transition-state theory on RPBE with r2SCAN+rVV10's prefactor predicts that the isolated Ta adatom on Ir(111) at an A step (square microfacet) (remark: the same calculation in r2SCAN+rVV10 missed its lab check on barriers) has a hop-over (roll-over) step-descent rate per path at 25 °C of 4e-08 s⁻¹, a hop-over (roll-over) step-descent rate per path at 100 °C of 0.00039 s⁻¹, a hop-over (roll-over) step-descent rate per path at 250 °C of 14 s⁻¹ and a hop-over (roll-over) step-descent rate per path at 400 °C of 4700 s⁻¹.